Simulation summary

According to ωB97M-V//ωB97X-D3(BJ), gaseous CH3CHNCHNCH(CH3)2 (remark: not checked against measurements; the ion is at best metastable) has an adiabatic electron affinity of -0.04 eV.
According to r²SCAN-D4//ωB97X-D3(BJ), gaseous SCl2 (name: sulfur dichloride) (remark: this method's mean absolute error is over its lab check's limit) has an adiabatic electron affinity of 2.27 eV.
At the PBE0-D3(BJ)//ωB97X-D3(BJ) level, gaseous TiCpCl (name: chloro(cyclopentadienyl)titanium) (remark: not checked against measurements; a ground state's spin is unsure) shows an adiabatic electron affinity of 0.63 eV and a VDE (anion) of 0.68 eV.
At the B2GP-PLYP-D3(BJ)//ωB97X-D3(BJ) level, gaseous In(OMe) (name: methoxoindium) (remark: not checked against measurements; more diffuse functions might bind the anion more) shows an adiabatic electron affinity of 0.09 eV and a VDE (anion) of 0.15 eV.
At the r²SCAN-D4//ωB97X-D3(BJ) level, gaseous LiCl (name: lithium chloride) (remark: this method's mean absolute error is over its lab check's limit) shows an adiabatic electron affinity of 0.62 eV.
At the ωB97M-V//ωB97X-D3(BJ) level, gaseous ZrCl2(OAc) (name: (acetato)dichlorozirconium) (remark: not checked against measurements; a ground state's spin is unsure; spin-contaminated) shows an adiabatic electron affinity of 0.97 eV.
According to r²SCAN-D4//ωB97X-D3(BJ), gaseous Si(NHtBu) (name: (tert-butylamido)silicon) (remark: not checked against measurements; a ground state's spin is unsure; the ion is at best metastable) has an adiabatic electron affinity of 0.22 eV and a VDE (anion) of 0.46 eV.
At the PBE0-D3(BJ)//ωB97X-D3(BJ) level, gaseous BCl3(PMe3) (name: trichloro(trimethylphosphine)boron) (remark: not checked against measurements; the ion is at best metastable; a dipole-bound anion wouldn't show in this basis) shows an EA (adiabatic, anion made up of loosely associated fragments) of -0.55 eV.
At the CCSD(T)//ωB97X-D3(BJ) level, gaseous AsI2 (name: arsenic diiodide) (remark: not checked against measurements; a ground state's spin is unsure) shows an adiabatic electron affinity of 2.13 eV.
At the ωB97M-V//ωB97X-D3(BJ) level, gaseous TeMe(NHMe) (name: methyl(methylamido)tellurium) (remark: not checked against measurements; the ion is at best metastable) shows an adiabatic electron affinity of -0.02 eV.
At the ωB97M-V//ωB97X-D3(BJ) level, gaseous BF2(PMe3) (name: difluoro(trimethylphosphine)boron) (remark: not checked against measurements) shows an EA (adiabatic, anion made up of loosely associated fragments) of 0.56 eV.
According to ωB97M-V//ωB97X-D3(BJ), gaseous TeF5 (name: tellurium pentafluoride) has an adiabatic electron affinity of 5.28 eV.
According to CCSD(T)//ωB97X-D3(BJ), gaseous C2H5Cl (name: chloroethane) (remark: not checked against measurements) has an EA (adiabatic, anion made up of loosely associated fragments) of 0.17 eV.
According to r²SCAN-D4//ωB97X-D3(BJ), gaseous Hf(vinyl)(OMe)3 (name: trimethoxo(vinyl)hafnium) (remark: not checked against measurements; the ion is at best metastable) has an adiabatic electron affinity of -0.40 eV and a VDE (anion) of 0.63 eV.
According to PBE0-D3(BJ)//ωB97X-D3(BJ), gaseous TiF3(NH3) (name: amminetrifluorotitanium) (remark: not checked against measurements; a ground state's spin is unsure) has an EA (adiabatic, anion made up of loosely associated fragments) of 0.14 eV and an anion VDE (anion is a weakly bound complex of fragments) of 1.41 eV.
According to B2GP-PLYP-D3(BJ)//ωB97X-D3(BJ), gaseous Zr(NEt2)4 (name: tetrakis(diethylamido)zirconium) (remark: not checked against measurements; more diffuse functions might bind the anion more; the ion is at best metastable) has an adiabatic electron affinity of -0.52 eV and a VDE (anion) of -0.15 eV.